Simulation summary

a free-standing (010) film of 6 cation layers cut from polar orthorhombic (Pca21) ZrO2, polar axis c, 2×1 cell, bare, doped with 1 Ge for Zr per 54 Å² cell, dopants in the outermost cation layer; PBEsol on r2SCAN+rVV10 geometries (remark: the same calculation in r2SCAN+rVV10 missed its lab check); segregation energy from the film's middle (negative if favorable) -0.465 eV per Ge
a free-standing (111) film of 6 cation layers cut from monoclinic (P21/c) Hf0.5Zr0.5O2, Hf and Zr in alternate planes, bare, doped with 1 Ge for Hf per 49 Å² cell, dopants in the second cation layer; r2SCAN on r2SCAN+rVV10 geometries (remark: the same calculation in r2SCAN+rVV10 missed its lab check); segregation energy from the film's middle (negative if favorable) -0.413 eV per Ge